Computed values

HSE06 run on orthorhombic Ba₅Si₂N₆ (P2₁2₁2₁), (001) facet, Ba-terminated, with BaN beneath, from the bulk band edges (remark: The ionisation energy lies outside the usual range, so it may be wrong) finished: E_vac − E_CBM = -0.91 eV